At the PBEsol on r2SCAN geometries level, vacancy-mediated chromium diffusion in ZrC (Fm-3m, #225) (on the Zr sublattice, in a pair with one Zr vacancy) shows a m_Cr at the TS of 0.9 μB.
According to RPBE on r2SCAN geometries, Mn migration by the vacancy mechanism in HfC (Fm-3m) (on C's site, paired with a vacancy of C, rich limits set by the pure elements or spontaneous vacancies, ignoring other compounds) (remark: the same calculation in r2SCAN missed its lab check; diffusion in real samples may be far faster) has a diffusion activation energy at the equilibrium vacancy concentration under Hf-rich conditions of 2.05 eV and a diffusion activation energy at the equilibrium vacancy concentration under C-rich conditions of 3.17 eV.
According to PBEsol on r2SCAN geometries, dissolved Mn in Mo2C (Pbcn) (rich limits set by the pure elements or spontaneous vacancies, ignoring other compounds) (remark: not checked against measurements; this route is in doubt) has an equilibrium interstitial diffusion activation energy Q in the Mo-rich limit, measured from its lowest-energy site of 4.19 eV and an equilibrium interstitial diffusion activation energy Q in the C-rich limit, measured from its lowest-energy site of 4.49 eV.
According to r2SCAN-D4//ωB97X-D3(BJ), the reaction of Ir(EtCp)(CO)2 with OH in the gas phase to form Ir(cyclo[C(CH2CH2)CHCHCHCH])(CO)2 + H2O (remark: the same calculation in ωB97M-V missed its lab check on activation energies) has an activation enthalpy ΔH‡ at 298 K for the doublet pathway from isolated reactants of -34.5 kJ/mol.
At the r2SCAN+rVV10 level, the band of the Hf-O stretch of O bonded to C and Hf (mixed with the antisymmetric Hf-O stretch of O bonded to C and two Hf; one mode per cell) at the reacting site after the step O-H* + Hf(OMe)4 → O-Hf(OMe)3* + MeOH on hydroxylated m-HfO2(-111) with 2.3 terminal and 2.3 bridging OH groups per nm² (1.3 nm² supercell) (remark: the product may have lower forms) shows a relative weight of the specified vibration in the band of 45 %.
According to r2SCAN on HSE06 geometries, a defect pair of a nitrogen dopant on an oxygen site and a germanium dopant on a gallium site in monoclinic Ga2O3 (charge +1, spin 1/2, on the Ga site with 4 O at a mean 1.84 Å and the O site with 3 Ga at a mean 1.87 Å, about C1 symmetry, nucleus: Ga with 4 O at 1.82 to 1.87 Å, 3.39 Å from the atom with the most spin) (remark: the isotropic part lacks core polarization; in a test radical the isotropic part was over 25% off the all-electron value) has a ⁶⁹Ga isotropic hyperfine coupling of -10.0 MHz and an anisotropic part (A∥ − a_iso)/2 of the ⁶⁹Ga hyperfine interaction of 0.45 MHz.
According to r2SCAN-D4//ωB97X-D3(BJ), the gas-phase reaction HfHCl3 + H2 → HfH2Cl2 + HCl (remark: the same calculation in ωB97M-V missed its lab check on transition metals' reaction enthalpies) has a ΔH_rxn at 298 K of 209.2 kJ/mol.
At the RPBE//r2SCAN+rVV10 level, the reaction Ge-H* + SiCl4 → Ge-Cl* + SiHCl3 (ligand's swap with surface hydrogen) on Ge(100)-(2×1), with one H on each dimer atom (1.28 nm² cell) (remark: not checked against measurements) shows a ΔE‡ (from the adsorbed state) of 1.71 eV, a transition-state energy relative to the separated reactants of 2.10 eV, an energy barrier of the reverse surface reaction, from adsorbed products of 1.83 eV and an energetic span δE, max(E_j − E_i) with state j after state i, desorption included of 2.10 eV.
According to ωB97M-V/SMD//B3LYP-D4, H3PO4 + SiF2(OH)(CH2SiH3) → SiH3(CH3) + SiF2(OH)(OP(O)(OH)2) in aqueous solution (undissociated solutes at 1 mol L⁻¹ in pure water, no explicit solvent molecules) (remark: checked against only a few measurements) has a reaction free energy at 25 °C of -67.0 kJ/mol and an electronic reaction energy ΔE of -69.9 kJ/mol.
At the r2SCAN with half a core hole level, an O atom (neighbours Ga at 1.88 Å (which has 5 O), Ga at 2.04 Å (5 O), In at 2.15 Å (6 O); 2.49 Å from the defect) at an O vacancy (charge 0; the missing O was bonded to 1 In and 2 Ga; nearest metals Ga at 2.0 Å, In at 2.1 Å, Ga at 2.3 Å, In at 2.4 Å and In at 3.2 Å) in amorphous In-Ga-O with In:Ga = 2:1 (broadening width 1 eV, energies corrected to reproduce the experimental peak in ZnO) (remark: such values missed their lab check; a learned potential made the glass) shows an O K-edge onset energy (σ = 0.25 Mb) of 531.45 eV, a normalized first moment of the O K-edge XAS spectrum over 528–548 eV of 538.92 eV, an O K-edge XANES peak energy (peak 1 of 2) of 533.4 eV and an O K-edge absorption peak energy (2nd of 2 peaks) of 540.6 eV.
At the r2SCAN+rVV10 level, the reaction Si-O + H2 → Si-H + H-O of one molecule with one Si-O bond in amorphous Al2SiO5 (mean over 3 typical bonds) (remark: barely checked against measurements; a learned potential made the glass; probably about 0.2 eV too low, to judge by coupled cluster on molecules; the search is unsure in glasses with a metal; at some sites the attacked bond doesn't fully break) shows an energy of the activated complex relative to the free gas and the bare glass of 2.71 eV and an activation energy relative to the molecule's lowest-energy state next to the bond of 2.66 eV.
According to rev-vdW-DF2, CH3CH(CH2)NH2(ads) on NiAl(100) with Al termination (remark: this method missed its lab check) has a formation energy E_f with respect to gaseous CH4, NH3 and H2 of 0.30 eV.
At the harmonic transition-state theory on RPBE//rev-vdW-DF2 level, the elementary step SiH2Cl2* → SiH2Cl* + Cl* on the F-precovered (5.1 per nm²) Si-terminated IrSi(011) surface, axes b < a < c (1.57 nm² surface supercell) (remark: any barrier to entering the layer is left out; only an estimate, as no saddle converged) shows a base-10 logarithm of the reaction probability per incident gas molecule at 300 °C, if not blocked by the layer of -15.5.
According to r2SCAN + T-matrix and Boltzmann transport, cobalt in an interstitial position in 3C-SiC (F-43m, #216) (defect conc. 1E20/cm3, q = +1, 2 unpaired e⁻, excl. free-carrier scattering) (remark: this method missed its lab check on dopants that give free carriers; the defect's scattering is probably a little low; leaves out scattering by the defect's spin or reorientation) has an average rate of phonon scattering by defects at 2 THz from bond-stiffness changes alone of 0.15 ns⁻¹, an average rate of phonon scattering by defects at 3 THz from bond-stiffness changes alone of 0.92 ns⁻¹, an average rate of phonon scattering by defects at 4 THz from bond-stiffness changes alone of 3.7 ns⁻¹, an average rate of phonon scattering by defects at 6 THz from bond-stiffness changes alone of 43 ns⁻¹, an average rate of phonon scattering by defects at 8 THz from bond-stiffness changes alone of 130 ns⁻¹ and an average rate of phonon scattering by defects at 12 THz from bond-stiffness changes alone of 100 ns⁻¹.
According to rev-vdW-DF2, Rh(CH2CHCH2)(CO)2* + O* → Rh(CO)2* + CH2CHCH2O* over Rh(111) at an O precoverage of 7.9 per nm² (1.01 nm² surface supercell) (remark: the barrier may be too high, as the path starts above the reactants' lowest state; the layer rearranges into a higher form than its reference, and a lower one may exist; the search may have missed a lower arrangement of the layer; the barrier may be too low, as DFT didn't follow the whole path; DFT didn't follow the whole path) has a breaking Rh-C bond distance at the TS of 2.33 Å, a C–O distance in the transition state, forming bond of 1.94 Å, a TS imaginary mode frequency with a frozen slab (absolute value) of 403 cm^-1, a net Bader charge of the adsorbate at the transition state of 0.09 e and a ΔZPE‡ (forward) of -0.03 eV.
At the HSE06 ΔSCF on r2SCAN geometries level, a Zn atom (neighbours O at 1.93, 2.03, 2.31 and 2.31 Å; H at 1.61 Å; nearest metal In at 3.16 Å; 1.61 Å from the defect) at an O vacancy with one H 3.5 Å away (charge -1; as H on metal; the missing O was bonded to 3 In and 1 Zn; the metals nearest to the vacant site are In at 1.9 Å, In at 2.2 Å, In at 2.2 Å, In at 2.4 Å and Zn at 2.9 Å) in In-Ga-Zn oxide (amorphous, 4:2:3 metal atomic ratio) (remark: not checked against measurements; a learned potential made the glass; it may ionize in a larger cell; metals trap two of the electrons, and in HSE06 such forms are almost never as stable as charge +1; without the cell's charged background, about 0.2 eV higher per unit of positive charge) shows a XPS chemical shift ΔE_b of the Zn 2p level relative to its mean in the defect-free film of -0.39 eV.
At the PBE0-D3(BJ) on r2SCAN+rVV10 geometries level, the reaction Ge-O + HBr → Ge-Br + H-O of one molecule with one Ge-O bond in glassy GeO2 (at a typical Ge–O–Ge linkage of 116°, breaking bond 1.76 Å, target Ge bonded to 4 O, leaving O to 2 Ge) (remark: the same calculation in r2SCAN+rVV10 missed its lab check on reaction energies; a learned potential made the glass; the attacked bond doesn't fully break) shows an energy change on reaction, starting from the free gas and the gas-free glass (negative when favoured) of 0.59 eV.
According to HSE06, a defect pair of substitutional tellurium and substitutional gold in Si (charge 0, spin 1/2, about Cs symmetry, nucleus: Si with 4 Si at 2.32 to 2.36 Å, 3.84 Å from the atom with the most spin, mean of 2 alike) (remark: the isotropic part lacks core polarization) has a smallest-magnitude principal value of the ²⁹Si hyperfine tensor of -15.9 MHz, a median-magnitude eigenvalue of A(²⁹Si) of -16.1 MHz and a silicon-29 hyperfine interaction along the principal axis of strongest coupling of -23.8 MHz.
At the optB88-vdW//rev-vdW-DF2 level, (CH3)2NNH2 on acac-precovered Mo(110) (2.3 acac/nm²) (1.75 nm² cell, acac: acetylacetonate) (remark: the same calculation in rev-vdW-DF2 missed its lab check on clean surfaces; the layer has a lower arrangement that the search missed; the clean surface's cell may differ in width) shows a ΔE_ads relative to the clean surface (positive = weaker adsorption) of 0.62 eV.
At the r2SCAN level, substitutional La_Hf in the TiN(001)-electrode/a-HfO2/TiN(001)-electrode stack (2.5 Å from the outermost electrode layer at interface 1, site with 1 N + 5 O nearest neighbours, areal density 8.6×10¹³ cm⁻²) (remark: one site in one model) shows a Bader electron transfer from the defect to the electrode of -0.39, a nearest-neighbor distance of the La atom, to O of 2.260 Å and a Bader charge on La of 2.06 e.
According to PBEsol ΔSCF on HSE06 geometries, an N atom (bonded to 4 Si at 1.75 to 1.93 Å; 2.1 Å from the defect's centre; 4.2 Å into the amorphous Si3N4 from the interface at the N face (000-1) of GaN) at an N vacancy (charge +1; 4.0 Å into the amorphous Si3N4 from the interface at the N face (000-1) of GaN) in a stack of GaN capped with Si3N4 on its polar surfaces (remark: atoms' shifts narrowly missed their lab check; one small model of the interface) has a N 1s binding energy shift with respect to the same atom without the defect of 1.75 eV, a N 1s initial-state shift referenced to the same atom without the defect of 2.09 eV and a screening part of the defect-induced N 1s core-level shift (same atom, with vs. without the defect) of -0.34 eV.
At the r2SCAN level, near-interfacial O_i defect in an a-Al2O3/a-InGa3Zn2O8 stack (on the a-InGa3Zn2O8 side, 0.2 Å from interface 1, bonds: 1 O at charge +2, 2 Ga and 2 Zn at charge -2) (remark: one site in one model; includes a wider rearrangement of the stack; the defect moves or rebonds away from this site; the same calculation in HSE06 missed its lab check) shows an effective correlation energy U for defect charge q = +1 of 0.51 eV.
According to RPBE//rev-vdW-DF2, NH3 on the Al/Cu-terminated (101) facet of the θ phase of CuAl2 (remark: the same calculation in rev-vdW-DF2 missed its lab check) has a surface binding energy of the adsorbate, E_b (negative if bound) of -0.50 eV.
According to r2SCAN+rVV10//rev-vdW-DF2, the step CHCHCHC* → CHCHC* + CH* on the tetragonal polymorph of MoSi2, (110) facet, Mo/Si-terminated (remark: not checked against measurements) has a reaction energy E_rxn, non-interacting separate adsorbates of -1.01 eV.
According to harmonic transition-state theory on RPBE//rev-vdW-DF2, the reaction AlCpI* → AlI* + (Cp)* on Al/Co-terminated CoAl(110) (remark: an adsorbate's ring lies on the surface, and has nearly left its metal; may include the slab's own magnetism; the program warned about an electronic state) has a decadic logarithm of the forward rate coefficient in s⁻¹ at 200 °C of 9.2, a decadic logarithm of the forward rate coefficient in s⁻¹ at 300 °C of 10.0 and a decadic logarithm of the forward rate coefficient in s⁻¹ at 400 °C of 10.5.
According to rev-vdW-DF2//r2SCAN+rVV10, the etch step *Al + *OH + HBr(g) → *Al-Br + H2O(g) (HBr turning OH into H2O) on hydroxylated α-Al2O3(0001) slab with a terminal OH density of 5.1 nm⁻² and a bridging OH density of 5.1 nm⁻² (1.37 nm² supercell) (remark: not checked against measurements; a barrierless path may exist; a better way to the gas may need less; a higher saddle may lie on the way; other bonds change too; the saddle covers only a later part of the step) has a maximum energy increase from any state to any later state along the reaction path, counting desorption of 0.93 eV.
According to optB88-vdW on rev-vdW-DF2 geometries, an ordered monolayer of the phosphonic acid C11H23O3P (R-PO(OH)2 → RPO3H* + ½ H2, R = undec-10-enyl) on bare W(110) surface (grafting density 4.72 molecules/nm², 1 per simulation cell) (remark: this kind of calculation missed its lab check; such changes were mostly too negative; noisy by about 0.05 eV) has a WF shift vs. uncoated substrate of -2.74 eV.
At the r2SCAN+rVV10//rev-vdW-DF2 level, the reaction Al(C2H5)3* → Al(C2H5)2* + C2H5* on Al-terminated Al3Ta(110) precovered with 2.9 N(CH3)2 per nm² (1.4 nm² cell) (remark: the same calculation in rev-vdW-DF2 missed its lab check on clean surfaces' barriers; the layer rearranges into a higher form than its reference, and a lower one may exist; it binds differently on the clean surface; the clean surface's value is doubtful) shows a coverage-induced shift of the transition-state energy from its clean-surface value, both relative to the gas phase of 0.86 eV.
According to rev-vdW-DF2 on r2SCAN+rVV10 geometries, Sc/InSe monolayer with one upper-face Se monovacancy (one Sc atom, no substrate) (remark: the same calculation in r2SCAN+rVV10 missed its lab check) has an E_TS − E_free atom for penetration through the sheet of -2.78 eV and a ΔE_TS for passing through the sheet (ref. adatom on pristine sheet) of 0.45 eV.
According to r2SCAN, F-43m 3C-SiC with V impurities filling 6.25% of the Si sites (N_V = 3.0×10²¹ cm⁻³) (ordered neutral dopants, r2SCAN lattice parameters of the pristine host, site symmetry -42m, spin-orbit coupling neglected) (remark: not checked against measurements; another form is close in energy, and other methods may prefer it) has a VBM energy of the doped crystal relative to the pristine VBM, after alignment at the host cores of -0.229 eV, a Bloch spectral weight of the VB edge of 87 %, a V contribution to the valence band maximum of 4.6 %, an exchange splitting of the valence band maximum (minority minus majority spin) of 0.015 eV, a host-core-aligned shift of the conduction band minimum (CBM) with doping of 0.010 eV and a retained spectral weight at the conduction band minimum (CBM) of 81 %.
At the PBE0-D3(BJ)/SMD//B3LYP-D4 level, the aqueous cleavage of the Si-O bond of Si(OSiH3)(OH)2-OH (a cluster model of SiO2) by H2F3⁻ (3 further explicit waters, etchant at 1 mol/L, an alternative to the lowest path found, associative path) (remark: this method missed its lab check) shows a Gibbs energy of activation at 25 °C taken as the largest increase from the reactants or any preceding minimum of 47.6 kJ/mol.
At the optB88-vdW on rev-vdW-DF2 geometries level, an ordered monolayer of the thiol C11H25NS (R-SH → RS* + ½ H2, R = 11-aminoundecyl) on bare Al(111) (remark: not checked against measurements; a thicker slab binds a little more weakly; a small difference, which magnifies errors) shows a grafting energy per additional molecule between grafting densities of 3.63 and 4.15 nm⁻² (negative = favourable) of -2.3 eV and a grafting energy per additional molecule between grafting densities of 4.15 and 4.84 nm⁻² (negative = favourable) of -2.5 eV.